Q: What does r2SCAN+rVV10 give for NaTl2RhCl6 (Fm-3m)?
A: The mean Bader charge on sodium atoms is 0.88 e, the mean Bader charge on thallium atoms is 0.80 e, the mean Bader charge on rhodium atoms is 1.05 e and the mean Bader charge on chlorine atoms is -0.59 e.